Computed values

DFT-HSE06 predicts that Si on the P site (site 2 of 3) in In₆N₂P₃Sb (Pm) (1 in 6) (remark: doubtful: it includes the strain energy of another functional's geometry) has a substitution energy of 1.89 eV. r²SCAN+SOC gives S on the Te site in PdTeI (P4₂/mmc) (1 in 8) (remark: doubtful: it includes the strain energy of another functional's geometry) a substitution energy of 0.30 eV. DFT (LDA) gives In on the Ga site (site 1 of 4) in Ga₂AlNP₂ (Cm) (1 in 12) (remark: doubtful: it includes the strain energy of another functional's geometry) a substitution energy of 0.30 eV. PET-OMat-S (machine-learned potential) gives vanadium on the Hf site (site 1 of 2) in TiHf₂TaSe₈ (P2/m) (1 in 4) (remark: doubtful: it includes the strain energy of another functional's geometry) a substitution energy of 2.12 eV. DFT-r2SCAN predicts that Ir on the Ru site in TaRuRh₂ (P4/mmm) (1 in 8) has a substitution energy of -0.74 eV. optB88-vdW gives Li substituting for Hg (site 3 of 4) in Hg4Zn3Se2Te5 (Cm) (1 in 12) (remark: doubtful: it includes the strain energy of another functional's geometry) a substitution energy of -1.49 eV. DFT-PBEsol gives Zr on the La site in LaYBi (I4/mmm) (1 in 10) a substitution energy of 0.66 eV. DFT-PBEsol predicts that Mg on the Au site in K₃Au₃As₂ (R-3m) (1 in 12) has a substitution energy of 0.13 eV. r²SCAN+SOC gives Bi substituting for Te (site 1 of 6) in HgZn2Te3 (Cm) (1 in 18) (remark: doubtful: it includes the strain energy of another functional's geometry) a substitution energy of 1.51 eV. DFT-PBEsol gives Ge on the Si site in CaRh₂Si₂ (I4/mmm) (1 in 10) a substitution energy of 0.46 eV. MS-PBEl predicts that S on the Te site (3-fold site) in Sb₄Te₃ (R-3m) (1 in 12) has a substitution energy of 0.22 eV. optPBE-vdW gives Mg on the Na site (next to 3 F and 3 O) in Na₂BSO₄F₃ (P-1) (1 in 8) (remark: doubtful: it includes the strain energy of another functional's geometry) a substitution energy of 2.68 eV. DFT-r2SCAN predicts that Cd substituting for Ga in Y2Rh3GaGe4 (P-4m2) (1 in 4) has a substitution energy of 0.46 eV. DFT-HSE06 predicts that Sn substituting for Si in HfGe2Si3N8 (R-3m) (1 in 6) (remark: doubtful: it includes the strain energy of another functional's geometry) has a substitution energy of 3.95 eV. BLYP predicts that Te on the S site (site 4 of 4) in weissbergite (TlSbS₂) (P-1) (1 in 16) (remark: doubtful: it includes the strain energy of another functional's geometry) has a substitution energy of 0.55 eV. DFT (LDA) gives Al substituting for Hg in HgTe (P3221) (1 in 12) a substitution energy of -0.36 eV. DFT-r2SCAN predicts that Na on the Mn site in hexagonal Mn₃Ge (1 in 18) has a substitution energy of 1.11 eV. DFT-PBEsol predicts that Zn on the Al site in NbNi₂Al (P6₃/mmc) (1 in 8) has a substitution energy of 0.91 eV. r²SCAN+rVV10 predicts that Cd substituting for In (site 1 of 3) in Sr5In3 (Fmmm) (1 in 12) has a substitution energy of 0.70 eV. DFT-PBEsol predicts that Te on the Cl site in FrCdCl₃ (P6₃/mmc) (1 in 18) has a substitution energy of 3.00 eV. DFT-HSE06 gives Ge on the Sn site in TlSn₂Br₅ (Fmmm) (1 in 8) (remark: doubtful: it includes the strain energy of another functional's geometry) a substitution energy of 0.67 eV. DFT-r2SCAN predicts that Mo on the W site in orthorhombic W₂C (1 in 16) has a substitution energy of -0.24 eV. DFT-HSE06 predicts that Hg on the Ag site in CsRb₂Ag₃Bi₂ (R-3m) (1 in 12) (remark: doubtful: differences from other cells or methods may come from unequal k-meshes, smearings or other settings) has a substitution energy of 0.64 eV. DFT-PBEsol predicts that Na substituting for Pb (site 3 of 5) in Pb5SnS2Te4 (Pm) (1 in 10) has a substitution energy of -0.53 eV. SevenNet-l3i5 (machine-learned potential) gives As on the Ge site in BaAuGe (P2₁3) (1 in 8) a substitution energy of -0.59 eV. DFT (LDA) gives As on the Sn site (6-fold site) in Ni₃Sn₂ (C2/m) (1 in 12) (remark: doubtful: it includes the strain energy of another functional's geometry) a substitution energy of 0.10 eV. DFT-r2SCAN gives I substituting for Te in MgPd5Te (P4/mmm) (1 in 4) a substitution energy of 1.38 eV. r²SCAN+rVV10 gives Co on the Cr site in CrGaAl₂ (I4/mmm) (1 in 8) (remark: doubtful: it includes the strain energy of another functional's geometry) a substitution energy of 0.38 eV. PET-OMAD-S (machine-learned potential) predicts that Lu substituting for Sn in 4H-SnS2 (P63mc) (1 in 8) (remark: doubtful: it includes the strain energy of another functional's geometry) has a substitution energy of -1.92 eV. DFT-PBEsol predicts that Cl on the Se site in La₆As₃TeSe₂ (P-1) (1 in 6) has a substitution energy of 0.45 eV. DFT-r2SCAN gives Zr on the Ta site (site 2 of 2) in SrTa₄O₁₁ (P6₃22) (1 in 8) a substitution energy of 1.27 eV. DFT-r2SCAN gives Al on the Si site in Nb₂MnSi₂ (P4/mbm) (1 in 12) (remark: not the ground state) a substitution energy of 0.73 eV.